Computed values

| Formula | Space group | Case | Theory | avg. 1NN radial relaxation around the defect (+ outward, − inward) [Å] | Maximum host-atom displacement Δr_max [Å] |
|---|---|---|---|---|---|
| silver subfluoride (Ag₂F) | - | neutral fluorine monovacancy, 27-atom supercell | r²SCAN | -0.036 | 0.045 |
| Cs₄Au₆S₅ | P31m | neutral sulfur monovacancy (3-fold site), 30-atom supercell | GGA-PBEsol | -0.278 | 0.495 |
| ordered InP₀.₂As₀.₈ | Cm | neutral arsenic monovacancy (site 3 of 4), 30-atom supercell | r²SCAN | -0.309 | 0.419 |
| ordered WS₁.₅Te₀.₅ | P3m1 | neutral tellurium monovacancy, 24-atom supercell | PBE+D3(BJ) | -0.090 | 0.122 |
| MgCdZn2S4 | Pm | neutral S vacancy (next to 1 Cd, 2 Mg and 1 Zn), 32-atom cell | GGA-PBE | -0.219 | 0.835 |
| LaYO₃ | P1 | neutral oxygen monovacancy (site 7 of 9), 30-atom supercell | GGA-PBE | 0.053 | 0.174 |
| ordered Sb₂Se₁.₅Te₁.₅ | Pm | neutral tellurium monovacancy (site 1 of 6), 40-atom supercell | PBE+D3(BJ) | -0.137 | 0.342 |
| TaNbCN | P6₃mc | neutral carbon on the nitrogen site, 32-atom simulation cell, -0.8% equibiaxial strain parallel to (0001) | GGA-PBEsol | -0.014 | 0.016 |
| Hf3ZrO8 | P-4m2 | neutral Zr-on-Hf antisite (site 1 of 2), 48-atom cell | GGA-PBEsol | 0.006 | 0.013 |
| NbTi3Si4 | Pmmm | neutral Si vacancy (site 1 of 2), 32-atom cell | GGA-PBE | -0.030 | 0.121 |
| ordered W₀.₅Mo₀.₅Se₂ | P6̄m2 | neutral tungsten on the molybdenum site, 24-atom simulation cell, +0.75% equibiaxial strain parallel to (0001) | PBE+D3(BJ) | 0.003 | 0.005 |
| ordered Sn₀.₂₅Si₀.₇₅ | R3m | neutral silicon monovacancy (next to 3 Si and 1 Sn), 28-atom supercell | GGA-PBEsol | -0.456 | 2.056 |
| Co2Zn11 | I-43m | neutral Co vacancy, 26-atom cell | GGA-PBEsol | -0.009 | 0.086 |
| β-Nb₂N | P3̄1m | neutral nitrogen monovacancy (site 2 of 2), 27-atom supercell | GGA-PBEsol | 0.015 | 0.040 |
| Al4As2SbP | R3m | neutral As-on-Al antisite (next to 1 As and 3 Sb), 32-atom cell | DFT-LDA | 0.123 | 0.168 |
| CoAl₂ | P3̄m1 | neutral cobalt monovacancy, 27-atom supercell | GGA-PBEsol | -0.071 | 0.082 |